Simulation summary

At the CCSD(T)//PBE0-D3(BJ) level, the gas-phase reaction SiH2(NEt2)2 + HF → SiH2F(NEt2) + HNEt2 (remark: not checked against measurements; the reactants first form a complex; the barrier from the reactants' complex may be much higher) shows an activation enthalpy at 298 K (one step, from separated reactants) of 5.0 kJ/mol.

At the r²SCAN+rVV10 level, the reaction O(surface) + 1/2 S2(g) → S(surface) + 1/2 O2(g) on bixbyite Y2O3(111) with 4.6 O nm⁻² substituted by S, starting from the clean surface (1.94 nm² slab cell) (remark: not checked against measurements; a rebuilt layer, which a real surface needn't reach) shows a mean reaction energy (from zero up to this coverage) of 1.70 eV.

According to r²SCAN+rVV10, the etch step (*Si)2SiCl2 + Cl(g) → (*Si)SiCl3 + *Si• (Cl• breaking the Si-Si back bond; once the site has reacted with 1 Cl2) on (111) surface of silicon with one Cl atop every top-layer Si atom (1.15 nm² slab cell) (remark: an adsorbed atom starts beneath the surface; includes the strain of a crowded layer) has a zero-point correction to the activation barrier (from the adsorbed state) of -0.01 eV.

According to HSE06 on r²SCAN geometries, an O atom (bonded to 2 In, 1 Ga and 1 Zn; 3.12 Å from the defect) at an O vacancy (charge +2; the missing O was bonded to 2 Ga and 2 Zn; nearest metals Ga at 2.1 Å, Zn at 2.2 Å, Zn at 2.3 Å, Ga at 2.4 Å and In at 3.4 Å) in amorphous InGaZnO4 cooled from the melt at 3 K/ps (remark: such values missed their lab check; a learned potential made the glass) has a quadrupole coupling C_Q of ¹⁷O of -2.60 MHz.

According to TASK on r²SCAN geometries, P63mc 4H-SiC with 1.56% substitution of Si by Pb (7.6×10²⁰ cm⁻³) (ordered array of neutral impurities on hexagonal (h) sites, 4 nearest-neighbor C, pure host's r2SCAN lattice, local symmetry 3m, spin-orbit coupling neglected) (remark: the same calculation in HSE06 missed its lab check; another form is close in energy, and other methods may prefer it) has a computed change in the band gap on doping (between the host-like band edges) of -0.012 eV.

According to RPBE, diffusion of B along the coincidence interface between Cu(111) and N-terminated TiN(111) (4:3 lattice match, 30° rotation, strains of -2.4% and -2.4% in TiN) (remark: the same calculation in r2SCAN missed its lab check; an idealized interface) has a segregation energy from its most stable site in bulk Cu (negative if bound) of -1.41 eV.

At the PBEsol level, O replacing S neighboring Se replacing S in 2H-MoS2 (2H polytype, at the measured lattice, charge 0, C1 symmetry, local vibrational mode: the 3rd highest of 4) (remark: may lie within the host's longitudinal optical band) shows a harmonic wavenumber of 479 cm-1.

According to r²SCAN ΔSCF on r²SCAN+rVV10 geometries, a surface Zn atom (bonded to O and 2 F, and to 2 F of the adsorbate; 2.7 Å below the adsorbate-free surface's top heavy atom) beside reacted WF6 (split into F5W (on O and Zn) and F (on Zn)) on fluorinated wurtzite ZnO(10-10) (F coverage 11.9 nm⁻²) (coverage 0.75 × 10¹⁴ cm⁻²) (remark: its lab check passed, but had no case like this; the surface is metastable, as it has a lower form; its calibration, in a metal, may not carry over; other products may be lower) has a core-level Zn 2p3/2 binding energy (from the vacuum level of the adsorbate-free surface, calibrated to one measured line) of 1029.06 eV.

According to ωB97X-D3(BJ), gas-phase abstraction from Nb(CH3O)5 by atomic oxygen to form Nb(CH3O)4(HCHO) and OH has a C-H distance (reacting bond in the first reactant) of 1.10 Å, a C-H Mayer bond order (reacting bond in the first reactant) of 0.96, a Hirshfeld charge on the Nb in the first reactant of 1.00 e and a Hirshfeld charge on the C at the reaction site in the first reactant of -0.03 e.

At the r²SCAN-D4//ωB97X-D3(BJ) level, the gas-phase ligand exchange MoF5 + SiH2I2 → MoF4I + SiH2FI (remark: not checked against measurements) shows an activation enthalpy at 298 K (from separated reactants, doublet path) of 5.3 kJ/mol.

According to transition-state theory on rev-vdW-DF2 with r²SCAN+rVV10's prefactor, Bi/InAs(110) (single adatom, bare surface) (remark: the same calculation in r2SCAN+rVV10 missed its lab check on barriers) has a rate per path of hopping in the second easiest direction (25 °C) of 1.8e-06 s⁻¹, a rate per path of hopping in the second easiest direction (100 °C) of 0.0078 s⁻¹, a rate per path of hopping in the second easiest direction (250 °C) of 110 s⁻¹ and a rate per path of hopping in the second easiest direction (400 °C) of 21000 s⁻¹.

According to rev-vdW-DF2, the elementary step SiH(CH3)3* → SiH(CH3)2* + CH3* on the Ru(0001) surface precovered by acetylacetonate (2.5 per nm²) (1.59 nm² cell, acac: acetylacetonate) (remark: the saddle has no imaginary mode on a rigid slab; DFT didn't follow the whole path; an earlier saddle may be higher) has a C-Si distance in the transition state (breaking bond) of 3.09 Å, a net Bader charge on the adsorbate in the transition state of -0.07 e and a zero-point correction to the forward barrier of -0.07 eV.

According to HSE06, Ir replacing Mo in 2H-MoSe2 (remark: a further charge may be stable) has a highest stable charge of 1 e.

According to HSE06, an N atom (bonded to 4 Ga at 1.87 to 1.98 Å; 2.0 Å from the defect's centre; 1.6 Å into the GaN from the interface at the Ga face (0001) of GaN) at a Ga dangling bond (backed by three N) (charge 0; spin moment 1 μB; 0.7 Å into the GaN from the interface at the Ga face (0001) of GaN) in a stack of SiO2/GaN (polar faces) (remark: one small model of the interface) has an intrinsic-atomic-orbital (IAO) charge of N (ground state) of -0.88 e.

At the BEEF-vdW on rescaled rev-vdW-DF2 geometries level, a single Sn-for-Ti substitution 3.1 Å under the mixed Si–Ti termination of TiSi(210) (a > c > b) (remark: the same calculation in rev-vdW-DF2 missed its lab check on pure metals) shows a substitution energy (Sn taken from solid α-Sn, Ti returned to solid Ti) of 4.03 eV and a segregation energy (from the like site 5.1 Å deep, negative if this site is favored) of -0.63 eV.

At the HSE06 on r²SCAN geometries level, an O atom (bonded to 3 In and 1 Ga; 3.41 Å from the defect) at an O vacancy (charge +2; the missing O was bonded to 1 In and 2 Ga; nearest metals In at 2.3 Å, Ga at 2.5 Å, Ga at 2.9 Å, Ga at 3.1 Å and Ga at 3.3 Å) in amorphous In-Ga oxide (In:Ga = 1:5) (remark: such values missed their lab check; a learned potential made the glass; includes a lasting rearrangement of the glass) shows a quadrupole coupling C_Q of ¹⁷O of 1.69 MHz.